formula, space group, functional, result
Rh2PdZn3, P4/mmm, HSE, formation energy from the elements -0.6 eV/atom
NbSe2H, R3m, r²SCAN+rVV10, reciprocal of the direction-averaged inverse hole effective mass 1.076 m₀
Mg3Pt2ZnSi2, P3m1, PET-OMat-S (machine-learned potential), elastic stiffness c44 48.28 GPa; polycrystalline Poisson's ratio ν (Hill average) 0.266; longitudinal sound speed in the polycrystalline material 4.993 km s⁻¹; transverse sound velocity vt of the polycrystalline aggregate 2.820 km s⁻¹; elastic-constant Debye temperature TD 365.3 K
Mg4SiGeO8, P3m1, r²SCAN, reciprocal of the direction-averaged inverse hole effective mass 3.844 m₀; highest phonon frequency at q = 0 for the cell used in the calculation 955.7 cm⁻¹; mixing energy relative to Mg2SiO4 and Mg2GeO4 in the P-3m1 structure 1.313 meV atom⁻¹